Computed values

* RuAsTe (space group P21/c): QSGW minimum direct band gap (QSGW) 1.61 eV
* AsF<sub>5</sub> (space group P6<sub>3</sub>/mmc): QSGW minimum direct band gap (QSGW) 12.79 eV
* Cd2Ge2As3P (space group C2): QSGW minimum direct band gap (QSGW) 0.88 eV